Calculated properties

With DFT (PBEsol), we obtain for VMo2Mn (F-43m) (remark: without LO-TO splitting) a highest optical phonon frequency at Γ of 257 cm⁻¹.
Calculations on tetragonal indium bismuthide (P4/nmm) with DFT (PBEsol) (remark: without LO-TO splitting) yield a highest optical phonon frequency at Γ of 117 cm⁻¹.
Calculations on orthorhombic Al2 Co2 Ge1 Si1 (Imma) with DFT (PBEsol) (remark: without LO-TO splitting) yield a highest optical phonon frequency at Γ of 413 cm⁻¹.
Calculations on rhombohedral ordered PbSe₀.₅Te₀.₅ (R-3m) with CHGNet 0.3.0 (machine-learned potential) (remark: without LO-TO splitting) yield a highest optical phonon frequency at Γ of 107 cm⁻¹.
Calculations on Cd5SSe3Te (R3m) (-2.4% uniaxial strain along [11-20]) with PET-MAD-S 1.6 (machine-learned potential) (remark: without LO-TO splitting) yield a highest optical phonon frequency at Γ of 274 cm⁻¹.
Calculations on trigonal Al1 As1 Ga2 P2 (P-3m1) with HSE06 hybrid DFT (remark: without LO-TO splitting) yield a highest optical phonon frequency at Γ of 294 cm⁻¹.
With HSE06 hybrid DFT, we obtain for hexagonal Ag1 K3 Te1 (P6₃/m) (remark: without LO-TO splitting) a highest optical phonon frequency at Γ of 210 cm⁻¹.
Calculations on tetragonal Ba1 In2 Lu1 (P4/mmm) with DFT (PBEsol) (remark: without LO-TO splitting) yield a highest optical phonon frequency at Γ of 110 cm⁻¹.